Calculated properties

Task: estimate the PET-OMat-S (machine-learned potential) result for S replacing Br (site 2 of 2) in BrCsF4 (space group C2/m) (substitution level 1/4).
Answer: substitution energy -0.76 eV

Task: estimate the PET-OMat-S (machine-learned potential) result for Fe substituting for Co in YCoGa5 (space group P4/mmm) (1 in 4).
Answer: substitution energy 0.37 eV

Task: estimate the LDA result for Bi replacing Mg in MgSc2Se4 (space group I4_1/amd) (substitution level 1/4).
Answer: substitution energy 3.13 eV

Q: What does r2SCAN+D3(BJ) give for Sb substituting for Sn (site 4 of 4) in Sn4S7Se (space group Pm) (1 in 8)?
A: The substitution energy is 1.13 eV.